Calculated properties

Mo at the (11-24)[1-100] symmetric tilt grain boundary in hcp Ru, 1.55 solute atoms per nm²; RPBE (remark: the same calculation in r2SCAN missed its lab check); segregation energy at the most stable site, relative to the most stable site in bulk Ru (negative = bound) -0.13 eV